Computed values

With r2SCAN+U, we obtain for RhFe<sub>2</sub>Ba<sub>3</sub>O<sub>9</sub> (P6<sub>3</sub>mc) (at 600 K) a frequency ω at which the normalized cumulative κ<sub>L</sub> of 100 nm grains reaches 50% of 58 1/cm and a frequency ω at which the normalized cumulative κ<sub>L</sub> of 100 nm grains reaches 90% of 229 1/cm.

Calculations on SrB4O7 (Pmn21) (at 600 K) with r2SCAN meta-GGA yield a frequency ω at which the normalized cumulative κ<sub>L</sub> of 100 nm grains reaches 50% of 198 1/cm and a frequency ω at which the normalized cumulative κ<sub>L</sub> of 100 nm grains reaches 90% of 651 1/cm.